Calculated properties

wurtzite GaN alloyed with Mg at 8.33% of the metal sites and O at 8.33% of the non-metal sites, fully relaxed, single Ga44Mg4N44O4 SQS | r²SCAN+rVV10 | mean Born effective charge of O, ⊥ c: -2.45 e | average cc component of the Born effective charge tensor of O: -2.62 e
O-doped wurtzite Al0.75Sc0.25N with O on 6.25% of anion sites and charge-compensating vacancies on 2.08% of cation sites, (0001)-oriented film at +2% biaxial strain, single Al35Sc12N45O3 special quasirandom structure | r²SCAN+rVV10 | mean Born effective charge of O, ⊥ c: -2.06 e | average cc component of the Born effective charge tensor of O: -2.89 e
w-Al0.67Sc0.33N with 2.08% of the anion sites occupied by C and 2.08% by O, fully relaxed, single Al32Sc16CN46O SQS | r²SCAN+rVV10 | mean Born effective charge of O, ⊥ c: -2.36 e | average cc component of the Born effective charge tensor of O: -2.45 e | mean Born effective charge of C, ⊥ c: -2.55 e | average cc component of the Born effective charge tensor of C: -3.53 e
wurtzite ZnO with Li on 25% of the cation sites and Sc on 25% of the cation sites, stress-free, one quasi-random Zn24Li12Sc12O48 cell | r²SCAN+rVV10 | mean Born effective charge of O, ⊥ c: -2.07 e | average cc component of the Born effective charge tensor of O: -2.25 e